Computed values

| crystal | symmetry | theory | remark | mixing enthalpy with respect to Imm2 SrMgAg$_2$Zn and Imm2 SrMgAu$_2$Zn [meV per atom] |
|---|---|---|---|---|
| Zn$_2$Au$_3$AgMg$_2$Sr$_2$ | C2 | r2SCAN | doubtful: it includes the strain energy of another functional's geometry | -14.03 |
| Sr2Mg2Ag3AuZn2 | C2 | r2SCAN | doubtful: it includes the strain energy of another functional's geometry | -14.44 |